DFT results

Compound; System; Theory; Remark; ⁶⁷Zn NQCC (C_Q) [MHz]; Electric-field-gradient (EFG) asymmetry η
a-InGaZnO4 (cooling rate 270 K/ps); "Zn atom (neighbours O at 1.99, 2.00 and 2.17 Å; H at 1.73 Å; nearest metal Zn at 2.72 Å; 1.73 Å from the defect) at an O vacancy holding one H (charge -1; as H on metal; the missing O was bonded to 2 In and 2 Zn; nearest metals Zn at 1.8 Å, In at 2.1 Å, Zn at 2.1 Å, In at 2.4 Å and Ga at 3.3 Å)"; HSE06 on r²SCAN geometries; "such values missed their lab check; a learned potential made the glass; it may ionize in a larger cell; metals trap two of the electrons, and in HSE06 such forms are almost never as stable as charge +1"; 18.8; 0.64